Simulation summary

RPBE//rev-vdW-DF2 run on *OH → *H + *O on Mo(110), O precoverage 8.0 atoms/nm², lateral cell area: 1.12 nm² (remark: not checked against measurements) finished: reaction energy (each species adsorbed separately) = -0.56 eV
HSE06-D3//r2SCAN+rVV10 run on adsorption structure of SiCl4 on bare, non-hydroxylated β-Si3N4(0001), non-dissociative adsorption, θ = 0.67 nm⁻² (remark: not checked against measurements; the surface is metastable, as it has a lower form; at best metastable, as a reacted form is lower in r2SCAN+rVV10) finished: adsorption energy (negative if bound) = -3.26 eV